{"formula": "Mn3CaSi2O8", "sg": "Pmn2_1", "xc": "r²SCAN+U", "η_OER [V]": 0.58, "ΔG(OH* → O*) [eV]": 1.47, "OH adsorption free energy [eV]": 0.56, "absolute deviation of ΔG_O − ΔG_OH from 1.6 eV [eV]": 0.13}
{"formula": "Cm2MoO6", "sg": "P2/c", "xc": "r²SCAN+U", "η_OER [V]": 0.80, "ΔG(OH* → O*) [eV]": 2.03, "OH adsorption free energy [eV]": 1.81, "absolute deviation of ΔG_O − ΔG_OH from 1.6 eV [eV]": 0.43}
{"formula": "VRhO4", "sg": "Cmcm", "xc": "r²SCAN+U", "η_OER [V]": 0.47, "ΔG(OH* → O*) [eV]": 1.52, "OH adsorption free energy [eV]": 0.35, "absolute deviation of ΔG_O − ΔG_OH from 1.6 eV [eV]": 0.08}
{"formula": "VUO5", "sg": "Pbcm", "xc": "r²SCAN+U", "η_OER [V]": 1.44, "ΔG(OH* → O*) [eV]": 0.84, "OH adsorption free energy [eV]": -0.09, "absolute deviation of ΔG_O − ΔG_OH from 1.6 eV [eV]": 0.76}